Simulation summary

Crystal  Space group  Theory  Result
Zn7Al  I4/mmm  DFT-r2SCAN  number of electrons in occupied 3d states per Zn atom 10; Zn 3d-band center vs. E_F (occupied states) -7.91 eV; number of electrons in occupied 3p states per Al atom 3.3; Al 3p-band center vs. E_F (occupied states) -4.25 eV
V7Ir  I4/mmm  DFT-r2SCAN  number of electrons in occupied 3d states per V atom 4.0; V 3d-band center vs. E_F (occupied states) -1.47 eV; number of electrons in occupied 5d states per Ir atom 7.8; Ir 5d-band center vs. E_F (occupied states) -4.02 eV
Sc6AlSb2  P-62m  DFT-r2SCAN  number of electrons in occupied 5p states per Sb atom 4.1; Sb 5p-band center vs. E_F (occupied states) -3.40 eV
Sn2MoO6  P4_2/mnm  r2SCAN+U  number of electrons in occupied 5s states per Sn atom 0.6; occupied Sn 5s band center relative to the valence band maximum -7.80 eV; number of electrons in occupied 5p states per Sn atom 0.9; occupied Sn 5p band center relative to the valence band maximum -5.35 eV; number of electrons in occupied 4d states per Mo atom 3.7; occupied Mo 4d band center relative to the valence band maximum -3.81 eV
CaPt4Ga2  P4_2/mnm  DFT-r2SCAN  number of electrons in occupied 5d states per Pt atom 9.0; Pt 5d-band center vs. E_F (occupied states) -3.37 eV; number of electrons in occupied 4s states per Ga atom 1.3; Ga 4s-band center vs. E_F (occupied states) -7.33 eV; number of electrons in occupied 4p states per Ga atom 2.3; Ga 4p-band center vs. E_F (occupied states) -3.93 eV
La2Rh3PtIn2  P3m1  DFT-r2SCAN  number of electrons in occupied 5d states per La atom 2.0; La 5d-band center vs. E_F (occupied states) -2.46 eV; number of electrons in occupied 4f states per La atom 0.2; La 4f-band center vs. E_F (occupied states) -1.76 eV; number of electrons in occupied 4d states per Rh atom 8.5; Rh 4d-band center vs. E_F (occupied states) -1.87 eV
K2SnCl4F2  C2/m  r2SCAN+rVV10  number of electrons in occupied 3p states per Cl atom 5.5; occupied Cl 3p band center relative to the valence band maximum -1.32 eV; number of electrons in occupied 2p states per F atom 5.6; occupied F 2p band center relative to the valence band maximum -2.76 eV
PtAuTeO6  C2/c  DFT-r2SCAN  number of electrons in occupied 5d states per Pt atom 7.6; occupied Pt 5d band center relative to the valence band maximum -4.15 eV; number of electrons in occupied 5d states per Au atom 9.2; occupied Au 5d band center relative to the valence band maximum -2.82 eV; number of electrons in occupied 5s states per Te atom 0.8; occupied Te 5s band center relative to the valence band maximum -10.53 eV
ScZr2Ru5Si2  P4/mbm  DFT-r2SCAN  number of electrons in occupied 3d states per Sc atom 1.8; Sc 3d-band center vs. E_F (occupied states) -1.77 eV; number of electrons in occupied 4d states per Zr atom 2.8; Zr 4d-band center vs. E_F (occupied states) -2.28 eV; number of electrons in occupied 4d states per Ru atom 7.5; Ru 4d-band center vs. E_F (occupied states) -2.38 eV
Tl2Co3AcF12  R-3  r2SCAN+U  number of electrons in occupied 6d states per Ac atom 0.8; Ac 6d-band center vs. E_F (occupied states) -4.47 eV; number of electrons in occupied 5f states per Ac atom 0.4; Ac 5f-band center vs. E_F (occupied states) -4.21 eV; number of electrons in occupied 2p states per F atom 5.6; F 2p-band center vs. E_F (occupied states) -3.83 eV
K2Mn2(P2O7)F2  Pbcn  r2SCAN+U  number of electrons in occupied 2p states per O atom 5.1; occupied O 2p band center relative to the valence band maximum -4.26 eV; number of electrons in occupied 2p states per F atom 5.7; occupied F 2p band center relative to the valence band maximum -4.47 eV
LiMo6Cl13  P-1  r2SCAN+U  number of electrons in occupied 4d states per Mo atom 4.9; occupied Mo 4d band center relative to the valence band maximum -2.02 eV; number of electrons in occupied 3p states per Cl atom 5.4; occupied Cl 3p band center relative to the valence band maximum -2.95 eV
RaCu2O2  I41/amd  DFT-r2SCAN  number of electrons in occupied 3d states per Cu atom 9.6; occupied Cu 3d band center relative to the valence band maximum -1.76 eV; number of electrons in occupied 2p states per O atom 5.3; occupied O 2p band center relative to the valence band maximum -3.87 eV
CaPt4Si12  Im-3  DFT-r2SCAN  number of electrons in occupied 5d states per Pt atom 8.9; Pt 5d-band center vs. E_F (occupied states) -4.30 eV; number of electrons in occupied 3p states per Si atom 2.7; Si 3p-band center vs. E_F (occupied states) -3.47 eV
Tl3Mn2USe6  C2/m  r2SCAN+rVV10  number of electrons in occupied 5f states per U atom 2.9; occupied U 5f band center relative to the valence band maximum -1.15 eV; number of electrons in occupied 4p states per Se atom 4.6; occupied Se 4p band center relative to the valence band maximum -2.68 eV
Y6Rh2S  P2_1/c  DFT-r2SCAN  number of electrons in occupied 4d states per Y atom 2.0; Y 4d-band center vs. E_F (occupied states) -1.72 eV; number of electrons in occupied 4d states per Rh atom 8.4; Rh 4d-band center vs. E_F (occupied states) -2.48 eV; number of electrons in occupied 3p states per S atom 4.6; S 3p-band center vs. E_F (occupied states) -5.13 eV